Simulation summary

the gas-phase dissociation MnH(CO)⁻ → Mn(CO) + H⁻ was studied in ωB97M-V//ωB97X-D3(BJ) (remark: not checked against measurements; spin-contaminated; a ligand is only loosely held, with no true bond), where its ΔE_diss(0 K) equals 2.14 eV.
Within ωB97M-V//ωB97X-D3(BJ), the gas-phase dissociation WSCl3⁺ → WCl3⁺ + S (remark: not checked against measurements; a ground state's spin is unsure) is found to have a ΔE_diss(0 K) of 5.25 eV.
the gas-phase reaction LaFCl₂⁻ → LaFCl⁻ + Cl was studied in ωB97M-V//ωB97X-D3(BJ) (remark: not checked against measurements), where its ΔE_diss(0 K) equals 5.39 eV.
the gas-phase dissociation CH2FCHF2⁻ (in loosely held pieces) → CHF2 + CH2F⁻ (parent molecule: 1,1,2-trifluoroethane) was studied in ωB97M-V//ωB97X-D3(BJ) (remark: not checked against measurements; the ion is at best metastable), where its ΔE_diss(0 K) equals 3.32 eV.
bond cleavage in isolated Si₂H₅Cl⁻ giving SiH₂Cl⁻ + SiH₃ (parent molecule: chlorodisilane) was studied in ωB97M-V//ωB97X-D3(BJ) (remark: not checked against measurements), where its ΔE_diss(0 K) equals 1.50 eV.
the gas-phase dissociation GaBr3(thf)⁺ → GaBr3⁺ + THF (thf: tetrahydrofuran) was studied in ωB97M-V//ωB97X-D3(BJ) (remark: not checked against measurements), where its ΔE_diss(0 K) equals 2.28 eV.
the gas-phase dissociation CHF=CF⁻ → C2F2⁻ + H (parent molecule: 1,2-difluorovinyl radical) was studied in ωB97M-V//ωB97X-D3(BJ) (remark: not checked against measurements), where its ΔE_diss(0 K) equals 4.20 eV.
Within ωB97M-V//ωB97X-D3(BJ), the gas-phase dissociation Cu(thd)⁻ → Cu + thd⁻ (thd: 2,2,6,6-tetramethyl-3,5-heptanedionato) (remark: not checked against measurements) is found to have a ΔE_diss(0 K) of 1.06 eV.
Within ωB97M-V//ωB97X-D3(BJ), the gas-phase dissociation SiH3Me⁺ → SiH2Me⁺ + H (remark: not checked against measurements) is found to have a ΔE_diss(0 K) of 0.75 eV.
the gas-phase dissociation InCl2(StBu)⁻ → InCl(StBu) + Cl⁻ was studied in ωB97M-V//ωB97X-D3(BJ) (remark: not checked against measurements), where its ΔE_diss(0 K) equals 2.21 eV.
Within ωB97M-V//ωB97X-D3(BJ), the gas-phase dissociation SiF4(NMe3)⁻ (in loosely held pieces) → SiF4⁻ + NMe3 (remark: not checked against measurements; the ion is at best metastable; a dipole-bound anion wouldn't show in this basis) is found to have a ΔE_diss(0 K) of 0.08 eV.
the gas-phase dissociation AlMe2(NCO)⁻ → AlMe2⁻ + NCO was studied in ωB97M-V//ωB97X-D3(BJ) (remark: not checked against measurements), where its ΔE_diss(0 K) equals 4.87 eV.
loss of OH⁺ from gaseous RhF₂(OH)⁺ to leave neutral RhF₂ was studied in ωB97M-V//ωB97X-D3(BJ) (remark: not checked against measurements; a ground state's spin is unsure), where its ΔE_diss(0 K) equals 4.13 eV.
Within ωB97M-V//ωB97X-D3(BJ), the gas-phase dissociation SeBr⁺ → Se⁺ + Br (remark: not checked against measurements) is found to have a ΔE_diss(0 K) of 2.81 eV.
the Br⁻ + SnHBr dissociation channel of isolated SnHBr₂⁻ was studied in ωB97M-V//ωB97X-D3(BJ) (remark: not checked against measurements), where its ΔE_diss(0 K) equals 1.93 eV.
the Cl⁻ + BBr₂ dissociation channel of isolated BClBr₂⁻ was studied in ωB97M-V//ωB97X-D3(BJ) (remark: not checked against measurements), where its ΔE_diss(0 K) equals 2.21 eV.
the gas-phase dissociation SnH(NMe2)⁺ → Sn(NMe2) + H⁺ was studied in ωB97M-V//ωB97X-D3(BJ) (remark: not checked against measurements), where its ΔE_diss(0 K) equals 8.45 eV.
the gas-phase dissociation Hdmae⁺ → dmae + H⁺ (parent molecule: 2-dimethylaminoethanol, dmae: 2-dimethylaminoethoxyl radical) was studied in ωB97M-V//ωB97X-D3(BJ) (remark: not checked against measurements), where its ΔE_diss(0 K) equals 10.26 eV.
loss of PH₃⁺ from gaseous BH(PH₃)⁺ to leave neutral BH was studied in ωB97M-V//ωB97X-D3(BJ) (remark: not checked against measurements), where its ΔE_diss(0 K) equals 3.57 eV.
Within ωB97M-V//ωB97X-D3(BJ), the gas-phase dissociation Ir(acac)(CO)⁺ → Ir(acac) + CO⁺ (acac: acetylacetonato) (remark: not checked against measurements) is found to have a ΔE_diss(0 K) of 9.78 eV.
the O⁻ + SCl₂ dissociation channel of isolated SOCl₂⁻ was studied in ωB97M-V//ωB97X-D3(BJ) (remark: not checked against measurements), where its ΔE_diss(0 K) equals 5.28 eV.
Within ωB97M-V//ωB97X-D3(BJ), the gas-phase dissociation WCpH⁻ → WH + Cp⁻ (remark: not checked against measurements) is found to have a ΔE_diss(0 K) of 3.12 eV.
the unimolecular decomposition of the free TaHF cation to H + TaF⁺ was studied in ωB97M-V//ωB97X-D3(BJ) (remark: not checked against measurements), where its ΔE_diss(0 K) equals 2.91 eV.
the gas-phase dissociation InBr3(SMe2)⁺ (in loosely held pieces) → InBr3⁺ + Me2S was studied in ωB97M-V//ωB97X-D3(BJ) (remark: not checked against measurements; DFT may falsely share the charge between the ion's pieces), where its ΔE_diss(0 K) equals 2.20 eV.
Within ωB97M-V//ωB97X-D3(BJ), the gas-phase dissociation Hf(NH2)2(NMe2)2⁺ → Hf(NH2)2(NMe2)⁺ + NMe2 (remark: not checked against measurements) is found to have a ΔE_diss(0 K) of 2.56 eV.
the gas-phase dissociation GeHMeCl2⁻ → GeHMeCl + Cl⁻ was studied in ωB97M-V//ωB97X-D3(BJ) (remark: not checked against measurements), where its ΔE_diss(0 K) equals 1.39 eV.
the gas-phase dissociation P(NCO)3⁻ → P(NCO)2⁻ + NCO was studied in ωB97M-V//ωB97X-D3(BJ) (remark: not checked against measurements), where its ΔE_diss(0 K) equals 2.69 eV.
the gas-phase dissociation Se(OEt)2⁺ → Se(OEt) + OEt⁺ (rearranged) was studied in ωB97M-V//ωB97X-D3(BJ) (remark: not checked against measurements), where its ΔE_diss(0 K) equals 0.60 eV.
Within ωB97M-V//ωB97X-D3(BJ), the gas-phase dissociation RuI2(CO)4⁻ (in loosely held pieces) → RuI2(CO)3⁻ + CO (remark: not checked against measurements) is found to have a ΔE_diss(0 K) of 0.11 eV.
the gas-phase dissociation dmap⁺ (rearranged) → (CH3)2NCH2CHO⁺ + CH3 (parent molecule: 1-dimethylamino-2-propoxyl radical) was studied in ωB97M-V//ωB97X-D3(BJ) (remark: not checked against measurements), where its ΔE_diss(0 K) equals 3.53 eV.
Within ωB97M-V//ωB97X-D3(BJ), the gas-phase fragmentation [RuCl₃(NH₂)]⁺ → [RuCl₃]⁺ + NH₂ (remark: not checked against measurements) is found to have a ΔE_diss(0 K) of 3.05 eV.
the unimolecular decomposition of the free MoO₂Cl(OH) cation to O + MoOCl(OH)⁺ was studied in ωB97M-V//ωB97X-D3(BJ) (remark: not checked against measurements), where its ΔE_diss(0 K) equals 3.45 eV.